DFT results

With r2SCANh, we obtain for tetragonal BaCu16Cd7Sn8S32 in I-42m a theoretical band gap of 1.0 eV.